Simulation summary

We ran r²SCAN + T-matrix and Boltzmann transport on a Cu_C center in 3C-SiC (space group F4̄3m) (BTE-RTA, T = 300 K, n_def = 1 × 10^20 cm^-3, charge q = +3, Cu relaxed into a vacancy–Cu_i-like complex, phonon–electron scattering omitted) (remark: this method missed its lab check on dopants that give free carriers; the defect's scattering is probably a little low; may not be converged in the phonon mesh) and found that its 50% accumulation frequency of the lattice thermal conductivity is 1.9 THz and its phonon mean free path at 50% cumulative thermal conductivity is 3900 nm.